First-principles data

We ran r2SCAN+rVV10 on the (001) face of CrNi2 (space group I4/mmm, No. 139) (10.7 Å thick film) and found that its calculated band-gap energy is 0.00 eV.
When the (10-11) face of Ni2CuAl4 (space group R-3m, No. 166) (10.4 Å thick film) is calculated with r2SCAN, the calculated band-gap energy is 0.00 eV.